Computed values

CaNiSi2 (R-3m) by HSE06 hybrid DFT (remark: without LO-TO splitting) => top zone-centre optical mode 341 1/cm